Computed values

Crystal & Space group & System & Theory & Remark & Result \\
\hline
tetragonal YSbO4 & I4_1/amd & - & r²SCAN & - & electron effective mass m* 0.43 m_e \\
rhombohedral In2Al3P4Sb & R3m & +2% (11-20) biaxial strain & HSE & - & strain component in the direction normal to (11-20) -1.160 % \\
tetragonal ZrAuGe2 & P4/mmm & - & GGA-PBEsol & without LO-TO splitting & top zone-centre optical mode 214 1/cm \\
orthorhombic BaCaIn2N2 & Imma & - & GGA-PBEsol & - & atomic volume 21 Å³ per atom \\